Simulation summary

Ra$_{12}$CaAu$_7$(3-1-21) surface (R-3, #148) was studied in DFT-r2SCAN, where its surface energy σ equals 0.33 J m-2.